Computed values

cinnabar-phase CdTe was studied in r²SCAN, where its lattice parameter along the a axis equals 4.561 Å and its c lattice constant equals 10.47 Å.
ordered InP₀.₈Sb₀.₂ [I-4m2] was studied in GGA-PBEsol, where its formation energy per atom equals -0.15 eV per atom.
Within GGA-PBEsol, PdAu₂Sn₃ [R-3c] is found to have a bulk modulus B0 of 100 GPa.
A nanosheet of SiBiTe₃ [R-3] (3 monolayers) was studied in rVV10, where its cleaving energy equals 0.37 J m-2.
FeMoO₄Cl [P4/nmm] was studied in rev-vdW-DF2 (remark: not the ground state), where its maximum site-projected spin moment equals 3.871 μ_B.
Within HSE06, the Pb_Mg defect in MgLaCuGa₂ [I-4m2] (sublattice concentration 1/5) is found to have a N(E) within ~0.4 eV of EF of 0.332 states/eV per atom.
Ba2SnGeO6 [P21] was studied in WC, where its calculated band gap equals 2.69 eV.
A neutral Ni vacancy (next to 9 Ni and 3 Sn) in Ni5Sn [R32] (24-atom cell) was studied in PBEsol+DMFT, where its maximum long-time d-shell magnetic moment in the paramagnetic phase equals 0.225 μ_B and its maximum equal-time d-shell moment equals 1.015 μ_B.
Within r²SCAN, Li₂SrPH [Cmcm] is found to have an effective mass of electrons of 0.85 m_e.
Within GGA-PBEsol, MgPbGeSnSe₄ [Imma] (remark: doubtful: the cell and its end members may not have kept one structure) is found to have an energy relative to the composition-weighted average of MgPb₂SnSe₄ and MgGe₂SnSe₄ in their Cmmm forms of 21.95 meV atom⁻¹.
Within TM, the I_S defect (site 1 of 4) in SeS₂ [P1] (6.25% I doping) (remark: doubtful) is found to have a calculated widest DOS gap near the Fermi level EF of 0.719 eV.
The Ni_Zr× defect (11-fold site) in Zr₂TiPd₂Ni₂As₄ [P1] (supercell size: 33 atoms) was studied in HSE06, where its calculated electronic gap between occupied and empty levels equals 0.000 eV.